Calculated properties

We ran r2SCAN+D4 on tantalum diselenide in #12 and found that its formation energy from the elements is -0.92 eV/atom.